- NiSn2 [Fm-3m], (110) facet, nonmagnetic calculation: r2SCAN WF 4.5 eV
- NbV3O4(PO4)4 [I4]: r²SCAN+U calculated VBM–CBM gap 2.3 eV
- KZnInAs2 [Pnma], (001) facet: r²SCAN+rVV10 surface formation energy 0.6 J/m^2
- ZnGa2SiAs4 [I-42m]: r²SCANh calculated minimum direct band gap 1.79 eV, calculated energy gap including spin-orbit interaction 1.68 eV, ρ_calc 5.03 g/cm³, energy above the lowest-energy combination of other phases 1 meV atom⁻¹
- MgCdInAsSe2 [P3m1]: r2SCAN calculated VBM–CBM gap 0.9 eV
- Mo3O3N [P63/m], gap: HSE06, wavelength: 193, period: 100, width: 30, height: 150: PBEsol, with independent particles Re(ñ) of the film at 193 nm 2.36, film extinction coefficient at 193 nm 1.43
- CsDySb2Te5 [Pnma], (100) facet: r²SCAN+rVV10 surface formation energy 0.4 J/m^2
- Ca2NiCoN2 [P42/mnm]: r2SCAN magnetic moment per atom 0.2 μB/atom
- RbBiInCl6 [F-43m]: r2SCAN degree of current spin polarization (negative when minority-spin dominated) 0.00 %, smallest principal plasma frequency 2.58 eV, plasma frequency maximized over polarization directions 2.58 eV, resistivity–MFP product 47.1 10⁻¹⁶ Ω m², best-axis resistivity scaling figure of merit ρ0 × λ 47.1 10⁻¹⁶ Ω m², resistivity–mean free path product along the least favorable axis 47.1 10⁻¹⁶ Ω m²
- LiCaLuMg13Se15S [R3m], gap: own, wavelength: 850, thickness: 500: r2SCAN calculated blueshift of the optical absorption onset from the electronic band gap 3.07 eV, calculated Kane energy at the minimum direct band gap 0.00 eV, 850 nm refractive index 2.49, birefringence value (Δn) at λ = 850 nm 0.017
- Zn5Ga5SbAs4S5 [Pmm2], carriers: holes: HSE06 hole mass mh along the lowest-mass direction with the HSE06 hybrid functional 0.09 m_0, assured valence-band density of states effective mass at the HSE06 level 0.56 m_0, HSE06 hole complexity factor 3.8, assured hole Fermi surface complexity factor (HSE06) 3.8, smallest HSE06 direct gap between the top two valence bands near the band edge 0.75 eV
- Fe2Ge [P-62m]: r2SCAN maximum magnetic moment on an individual atom 2.65 μB, μ_0M_s 1.38 T, spin polarization ratio at the Fermi energy (absolute value) 54 %, FM stabilisation energy against the most favourable competing order 12 meV per magnetic atom
- monoclinic NaSbS2 [C2/c]: r2SCAN (remark: without LO-TO splitting) highest Γ-point phonon frequency 317 cm^-1
- Ge7Se [C2/m]: HSE06 mean atomic volume 24 A^3/atom
- B2O3-I: a learned potential, quasi-harmonic to first order, on a structure that the potential relaxed and DFT didn't mean linear thermal expansivity at 300 K calculated with a machine-learned force field (MLFF) 12.7 10⁻⁶/K, MLIP-predicted mode-averaged Gruneisen parameter at T = 300 K 0.78, thermal pressure coefficient αK_T at 300 K (MLIP) 1.78 MPa/K, linear thermal expansion coefficient along the a axis at 300 K from a machine-learning potential 3.5 10⁻⁶/K, linear thermal expansion coefficient along the b axis at 300 K from a machine-learned potential 3.5 10⁻⁶/K, thermal expansion coefficient along the c axis at 300 K from a machine-learned potential 31.1 10⁻⁶/K [observed: B2O3 (amorphous): linear thermal expansion coefficient 14.4 10⁻⁶/K, Grüneisen parameter 0.35 (293 K), linear thermal expansion coefficient 15 10⁻⁶/K (glass)]
- La2PdPtO5 [P2/m]: r2SCAN ρ_calc 8.61 g/cm³, energy above the lowest-energy combination of other phases -4 meV atom⁻¹, cohesive energy Ec 5.92 eV atom⁻¹
- PbP [Pmma], (011) surface: r2SCAN surface formation energy 0.3 J/m^2
- TiPd5Hg2 [P4/mmm]: r2SCAN ρ_calc 12.64 g/cm³, cohesive energy Ec 3.68 eV atom⁻¹, D(EF) 0.229 per eV per atom
- ordered Li2MgGa0.5Al0.5 [R3m]: phonons alone in r²SCAN, at 300 K electron MFP at 300 K from r²SCAN 14.4 nm
- β-GeS2, (001) facet: r²SCAN+rVV10 ionisation energy 6.7 eV
- TaMo2 [P4/mmm]: r2SCAN ρ_calc 12.66 g/cm³, energy above the lowest-energy combination of other phases 19 meV atom⁻¹, cohesive energy Ec 6.57 eV atom⁻¹, D(EF) 0.44 per eV per atom
- Li2IrH3 [Immm]: PBEsol ΔEf -0.4 eV atom⁻¹
- Na4ZnO3 [Cc], (10-1) facet: r2SCAN surface formation energy 0.6 J/m^2
- Ra3GaN3 [P63/m]: r2SCAN ρ_calc 7.42 g/cm³, energy above the lowest-energy combination of other phases -15 meV atom⁻¹, cohesive energy Ec 3.61 eV atom⁻¹